Calculated properties

r²SCAN+U predicts that orthorhombic PtTi₅O₁₂ [No. 30] has a ρ of 5.58 g/cm³ and an energy relative to competing phases of 12 meV atom⁻¹. r²SCAN+U gives KNi2AlO6 [Cmcm] a ρ of 3.60 g/cm³ and an energy relative to competing phases of -6 meV atom⁻¹. r2SCAN gives K2CaCu2Ge2Se6 [C2] a ρ of 4.02 g/cm³, an energy relative to competing phases of 24 meV atom⁻¹ and an E_coh of 3.56 eV per atom. r2SCAN gives monoclinic WAl₃ [No. 5] (no spin) a ρ of 7.23 g/cm³, an E_coh of 4.76 eV per atom and a N(EF) of 0.348 per eV per atom. r2SCAN gives orthorhombic KNb₂O₅ [No. 63] a ρ of 4.51 g/cm³, an energy relative to competing phases of 95 meV atom⁻¹, an E_coh of 6.18 eV per atom and a N(EF) of 0.18 per eV per atom. r²SCAN+rVV10 predicts that rhombohedral InAsSe₃ [No. 148] has a ρ of 5.43 g/cm³, an energy relative to competing phases of 100 meV atom⁻¹ and an E_coh of 3.07 eV per atom. r2SCAN predicts that orthorhombic TaPt₂ [No. 62] has a ρ of 19.90 g/cm³, an E_coh of 7.21 eV per atom and a N(EF) of 0.421 per eV per atom. r2SCAN predicts that orthorhombic Mg₁₂O₁₁(O₂) [No. 67] has a ρ of 3.53 g/cm³, an energy relative to competing phases of 71 meV atom⁻¹ and an E_coh of 5.08 eV per atom. B3LYP predicts that tetragonal AgCu₁₅InB₁₅S₃₂ [No. 81] has a ρ of 3.99 g/cm³ and an energy relative to competing phases of 88 meV atom⁻¹. r2SCAN predicts that rhombohedral TiGe₃O₆ [No. 146] has a ρ of 4.21 g/cm³, an energy relative to competing phases of 118 meV atom⁻¹ and an E_coh of 5.31 eV per atom. r2SCAN gives tetragonal Ba₂ZrSe₄ [No. 138] a ρ of 5.08 g/cm³, an energy relative to competing phases of 33 meV atom⁻¹ and an E_coh of 4.89 eV per atom. r2SCAN gives monoclinic Na₅SbO₅ [No. 15] a ρ of 3.44 g/cm³, an energy relative to competing phases of -10 meV atom⁻¹ and an E_coh of 3.72 eV per atom. r2SCAN predicts that cubic PdSbAs [No. 198] has a ρ of 8.13 g/cm³, an energy relative to competing phases of 11 meV atom⁻¹, an E_coh of 3.51 eV per atom and a N(EF) of 0.25 per eV per atom. As measured, ScO(OH) (orthorhombic, Cmcm) has a density of 3020 kg/m³, or 3.02 g/cm³. r2SCAN predicts that tetragonal ScO(OH) [No. 87] has a ρ of 2.69 g/cm³, an energy relative to competing phases of 52 meV atom⁻¹ and an E_coh of 5.78 eV per atom. r²SCAN+rVV10 predicts that tetragonal CsZr₈W₆₀Bi₈ [No. 123] has a ρ of 15.09 g/cm³, an energy relative to competing phases of 77 meV atom⁻¹, an E_coh of 7.48 eV per atom and a N(EF) of 0.36 per eV per atom. r2SCAN gives K2B3C13 [P6/mmm] a ρ of 1.83 g/cm³, an energy relative to competing phases of 35 meV atom⁻¹, an E_coh of 6.73 eV per atom and a N(EF) of 0.17 per eV per atom. r²SCAN+U gives tetragonal Sr₂CoGeO₆ [No. 139] a ρ of 5.86 g/cm³, an energy relative to competing phases of 115 meV atom⁻¹ and a N(EF) of 0.25 per eV per atom. r2SCAN gives triclinic NaWO₃ [No. 2] a ρ of 7.25 g/cm³, an energy relative to competing phases of 37 meV atom⁻¹, an E_coh of 5.77 eV per atom and a N(EF) of 0.15 per eV per atom. r²SCAN+rVV10 gives tetragonal K₂BeGeTe₄ [No. 121] a ρ of 4.59 g/cm³, an energy relative to competing phases of 14 meV atom⁻¹ and an E_coh of 3.13 eV per atom. r2SCAN predicts that cubic Zn₃₂S₃₁ [No. 215] has a ρ of 4.17 g/cm³, an energy relative to competing phases of 33 meV atom⁻¹ and an E_coh of 3.13 eV per atom. r2SCAN gives trigonal Bi₂NiPd₄Te₄ [No. 156] a ρ of 9.47 g/cm³, an energy relative to competing phases of 46 meV atom⁻¹, an E_coh of 3.44 eV per atom and a N(EF) of 0.46 per eV per atom. r2SCAN gives orthorhombic Zr₂Re₇N₁₄ [No. 20] a ρ of 10.53 g/cm³ and an energy relative to competing phases of -4 meV atom⁻¹. r2SCAN gives rhombohedral Eu₂Mn₅Al₁₂ [No. 166] a ρ of 4.67 g/cm³, an energy relative to competing phases of 19 meV atom⁻¹, an E_coh of 3.66 eV per atom and a N(EF) of 0.46 per eV per atom. r2SCAN gives ScTc4Ge2 [P42/mnm] a ρ of 8.76 g/cm³, an energy relative to competing phases of -3 meV atom⁻¹, an E_coh of 5.64 eV per atom and a N(EF) of 0.49 per eV per atom.